Task: estimate the DFT-HSE06 result for In2Sc3Y3N8 [P2/m].
Answer: lattice parameter a 5.729 Å, cell length b 3.319 Å, unit-cell parameter c 10.94 Å, calculated density 6.011 g/cc, mean NN distance 2.316 Å and interaxial angle β in the conventional cell 99.10 deg

Q: What does DFT-r2SCAN give for NiPdPt2Sc4 [R-3m]?
A: The lattice parameter a is 4.609 Å, the unit-cell parameter c is 22.58 Å, the calculated density is 8.815 g/cc, the mean NN distance is 2.779 Å, the shortest center-to-vertex distance in the Sc coordination polyhedron is 2.769 Å and the maximum first-shell bond length around scandium is 3.256 Å.